DFT results

wurtzite gallium(III) nitride [P63mc], defect pair of F at an interstitial site and F at an interstitial site, charge -2 | DFT (r2SCAN) (remark: such values missed their lab check, which had only other elements) | initial-state Ga 2p core-level shift ΔEB with respect to the perfect crystal for the atom at 1.5 Å from the defect centre -0.68 eV | initial-state Ga 2p core-level shift ΔEB with respect to the perfect crystal for the atom at 2.1 Å from the defect centre -1.01 eV | initial-state EB(defective) − EB(pristine) for Ga 2p, averaged over 2 atoms 2.7 Å from the defect center -0.77 eV | initial-state EB(defective) − EB(pristine) for Ga 2p, averaged over 2 atoms 2.9 Å from the defect center -0.98 eV | initial-state EB(defective) − EB(pristine) for Ga 2p, averaged over 2 atoms 3.3 Å from the defect center -0.69 eV | initial-state Ga 2p core-level shift ΔEB with respect to the perfect crystal for the atom at 4.1 Å from the defect centre -1.23 eV
beta-gallium(III) oxide, Ga-site Mo, charge +3, on the Ga site with 4 O at 1.84 to 1.87 Å | DFT (r2SCAN) (remark: such values missed their lab check, which had only other elements) | initial-state EB(defective) − EB(pristine) for Ga 2p, averaged over 2 atoms 3.2 Å from the defect center 1.37 eV | initial-state EB(defective) − EB(pristine) for Ga 2p, averaged over 2 atoms 3.4 Å from the defect center 1.15 eV | initial-state Ga 2p core-level shift ΔEB with respect to the perfect crystal for the atom at 3.5 Å from the defect centre 1.22 eV | initial-state Ga 2p core-level shift ΔEB with respect to the perfect crystal for the atom at 3.6 Å from the defect centre 1.15 eV
zinc-blende GaAs [F-43m], interstitial As, charge -1 | DFT (r2SCAN) (remark: such values missed their lab check, which had only other elements; one k-point can split like atoms by about 0.3 eV) | initial-state EB(defective) − EB(pristine) for Ga 2p, averaged over 2 atoms 2.5 Å from the defect center -0.62 eV | initial-state EB(defective) − EB(pristine) for Ga 2p, averaged over 2 atoms 2.9 Å from the defect center -0.69 eV | initial-state EB(defective) − EB(pristine) for Ga 2p, averaged over 2 atoms 4.5 Å from the defect center -0.14 eV | initial-state EB(defective) − EB(pristine) for Ga 2p, averaged over 2 atoms 4.6 Å from the defect center -0.16 eV